Simulation summary

TASK gives an O vacancy with 2 N in place of 2 O beside it near the interface of monoclinic HfO2(001) on amorphous SiO2 (0.2 Å into the monoclinic HfO2 from interface 1) (remark: one site in one model; shallow levels aren't counted; involves a charge at which two N have bonded as N2 or its anion; the defect moves or rebonds away from this site; includes a wider rearrangement of the stack; its depth differs with its charge) a lowest-formation-energy charge state at the VBM of monoclinic HfO2 of 6 e and a q_stable (EF at CBM of m-HfO2) of -2 e.